Computed values

crystal	space group	functional	remark	result
TiTa2Si2	P4/mbm	r²SCAN	-	Re(ε) at 633 nm -0.40; absorptive part ε2 of the complex permittivity for 633 nm light 25
Ti2MnPtC	P4/mmm	r²SCAN	-	unscreened Drude plasma energy 3.37 eV; smallest principal value of unscreened ħω_p 1.67 eV; lowest plasmon frequency 11.14 eV; solar absorptance at zero transmittance 47 %; visible light transmission (VLT) through a 10 nm film 24 %; width of the photon-energy range with hyperbolic dispersion 0.03 eV
Tl3SbO7	Cmcm, #63	r²SCAN	-	spectral reflectance R(λ) at 450 nm 19 %; spectral reflectance R(λ) at 550 nm 20 %; spectral reflectance R(λ) at 633 nm 20 %; spectral reflectance R(λ) at 650 nm 20 %
strontium ruthenium palladium nitride Sr2RuPdN	P4/mmm, #123	r²SCAN	-	occupation n_4d per Ru atom 7.2; ruthenium 4d band centre (filled states only, Fermi level at zero) -1.83 eV; occupation n_4d per Pd atom 9.7; palladium 4d band centre (filled states only, Fermi level at zero) -2.05 eV; occupation n_2p per N atom 4.2; nitrogen 2p band centre (filled states only, Fermi level at zero) -4.19 eV
K5Br4F	I4/mmm, #139	HSE	-	calculated lowest direct bandgap 5.36 eV; calculated band gap with SOC 5.19 eV; calculated spin-orbit-corrected direct band-gap energy 5.19 eV
Na2TlAg3Cl6	C2/m	r2SCAN+rVV10	-	conduction-band effective mass along b 0.63 m_e; me* (6° from a*) 0.96 m_e; effective mass mn* for electrons 6° away from the c axis 2.6 m_e
nickel antimonide Ni3Sb2	Ibam, #72	r²SCAN	-	width of the photon-energy range with hyperbolic dispersion 0.00 eV; average interband dielectric loss factor ε″ over the 800–2500 nm band 47
sodium copper platinum oxide NaCuPtO4	Imma, #74	r²SCAN	-	ΔEf -0.9 eV/atom
HfIr6Zn5 intermetallic	Cmmm, #65	r²SCAN	-	Re(ε) at 633 nm 2.4; absorptive part ε2 of the complex permittivity for 633 nm light 15
KNa4GeAs3	Pnma, #62	r2SCAN+rVV10	-	ΔE(VB1–VB2) 0.00 eV
C4H17B11	P21/m, #11	r2SCAN+rVV10 shifted to the HSE06 gap	-	threshold energy for direct absorption of 1 per micrometer 4.41 eV; calculated absorption edge offset above Eg 0.07 eV; threshold energy for direct absorption of 10 per micrometer 4.72 eV; direct absorption coefficient at 589 nm 0.00 per μm; ideal solar cell efficiency for a 0.5 μm thick absorber with direct absorption only 0.0 %
francium lutetium fluoride Fr3LuF6	I4/m, #87	r2SCAN + SOC	-	valence-band spin splitting 0.00 meV; spin-splitting coefficient αVB 0.00 eV Å; conduction-band spin splitting 0.00 meV; conduction-band spin-splitting constant α 0.00 eV Å
Y2NiIrGa4 intermetallic	Amm2, #38	r²SCAN	-	electric field gradient Vzz at Ni 3.14 ×10²¹ V/m²; ηQ(Ni) 0.30; magnitude of e²qQ/h at the Ni site 12.3 MHz; highest Ni NQR frequency 6.25 MHz
RbNpCl2F6	Immm	r2SCAN+rVV10	-	occupation n_3p per Cl atom 4.8; normalized first moment of the occupied Cl 3p projected density of states about the VBM -3.53 eV; occupation n_2p per F atom 5.4; normalized first moment of the occupied F 2p projected density of states about the VBM -3.95 eV
Pd8BBi2	C2/m	r²SCAN	-	average interband dielectric loss factor ε″ over the 800–2500 nm band 41
cobalt manganese oxide CoMn2O6	C2/m, #12	r2SCAN+U+rVV10 shifted to the HSE06 gap	-	calculated absorption edge offset above Eg 0.34 eV; threshold energy for direct absorption of 10 per micrometer 3.13 eV; direct absorption coefficient at 589 nm 0.00 per μm; ideal solar cell efficiency for a 0.5 μm thick absorber with direct absorption only 5.8 %
Cs2VH4F10	P21/c	r2SCAN+U	-	VB1–VB2 splitting in the spin channel of the VBM 0.00 eV; energy separation between the spin-up and spin-down valence-band maxima 2.52 eV
ZrTi3C2S2	P3m1, #156	r²SCAN	-	Im ε_inter at ħω = 3 eV 9.4; Im ε_inter at ħω = 5 eV 12
LaMg4Pd intermetallic	Pmma, #51	r²SCAN	metallic, and in good metals electrons carry most of the heat	B/G ratio 2.13; longitudinal sound velocity 4.44 km/s; transverse sound velocity 2.39 km/s; mean acoustic wave velocity 2.67 km/s; TD 276 K; minimum lattice thermal conductivity κ_min 0.62 W/(m·K)
YNi3Al2	P6/mmm	r²SCAN	-	maximum ρλ over the transport axes 45.3 ×10⁻¹⁶ Ω m²
CsTlSO4	Cmcm, #63	r²SCAN	-	electric field gradient Vzz at S 0.64 ×10²¹ V/m²; ηQ(S) 0.76; magnitude of e²qQ/h at the S site 1.07 MHz; highest S NQR frequency 0.586 MHz
C20H28N4NiO14	P-1, #2	r2SCAN+rVV10	-	elastic constant C45 -0.7 GPa; elastic constant C46 -1.1 GPa; elastic constant C56 -2.3 GPa
Co3(PO4)2·H2O	P21/c, #14	r2SCAN+U	-	ΔEf -1.9 eV/atom
strontium cadmium oxide SrCd2O3	Immm, #71	HSE	-	calculated lowest direct bandgap 2.02 eV; calculated band gap with SOC 1.99 eV
potassium sodium aluminum oxide K2NaAlO3	Cmme, #67	r²SCAN	-	hole effective mass along the a axis 3.2 m_e; b-axis hole effective mass 3.4 m_e; hole effective mass along c 4.2 m_e
FeGa3	P42/mnm	HSE	-	calculated lowest direct bandgap 1.54 eV; calculated band gap with SOC 0.97 eV
C16H13ClFN3O2S	P-1	r2SCAN+rVV10	-	conduction-band effective mass at 10° to the b direction 2.4 m_e; me* (10° from a*) 9.4 m_e
manganese gold nitride Mn2AuN	P21/m, #11	r²SCAN	-	plasma energy ħω_p 2.48 eV; RMS Fermi velocity 3.00 ×10⁵ m/s; interconnect figure of merit ρλ 26.8 ×10⁻¹⁶ Ω m²; plasma frequency along the direction where it is lowest 2.20 eV; highest plasma frequency ωp in any direction 2.75 eV; ρλ product along the best axis 22.6 ×10⁻¹⁶ Ω m²
Ba3Bi2(PO4)4	C2/c, #15	r²SCAN	-	ΔE_hull 0.0 meV atom⁻¹; cohesive energy (E_coh) 5.44 eV/atom; crystallographic density Dx 5.43 g/cm3; formation energy E_f calculated with spin–orbit coupling (SOC) -2.613 eV/atom
Hf2Ir intermetallic	I4/mcm, #140	r²SCAN	-	average interband dielectric loss factor ε″ over the 800–2500 nm band 44
Zr3Co2In3 intermetallic	P-62m, #189	r²SCAN	-	B0 114 GPa
yttrium americium nitride YAmN2	R-3m, #166	r²SCAN	-	first-neighbor distance r(Y–N) 2.46 Å; first-neighbor distance r(Am–N) 2.48 Å